Calculations on electrons in orthorhombic MgSiN2 (Pna21) with PBEsol on HSE06 bands yield a drift mobility at 300 K of 310 cm²/(V s), a weighted mobility at 300 K of 69 cm²/(V s), a diffusion coefficient at 300 K of 8.0 cm²/s, a momentum relaxation time at 300 K of 66 fs, an acoustic branches share of resistance to nearest 5 percent of 35 and a conductivity mass at 300 K of 0.37 m_e.

Calculations on n-type carriers in hexagonal diamond silicon with PBEsol on HSE06 bands (remark: The power factor isn't converged with the carriers' mesh of wavevectors) yield a drift mobility at 300 K of 670 cm²/(V s), a weighted mobility at 300 K of 700 cm²/(V s), a diffusion coefficient at 300 K of 17 cm²/s, a momentum relaxation time at 300 K of 110 fs, an acoustic branches share of resistance to nearest 5 percent of 50 and a conductivity mass at 300 K of 0.28 m_e.

Calculations on positive charge carriers (holes) in wurtzite silicon carbide with PBEsol on HSE06 bands+SOC yield a drift mobility at 300 K (a) of 150 cm²/(V s) and a drift mobility at 300 K (c) of 120 cm²/(V s).

Calculations on n-type carriers in ordered Ga₀.₂₅Al₀.₇₅As (P4̄3m, no. 215) with PBEsol on HSE06 bands yield a drift mobility at 300 K of 2000 cm²/(V s), a weighted mobility at 300 K of 130 cm²/(V s), a diffusion coefficient at 300 K of 52 cm²/s, a momentum relaxation time at 300 K of 190 fs, an acoustic branches share of resistance to nearest 5 percent of 0.00 and a conductivity mass at 300 K of 0.17 m_e.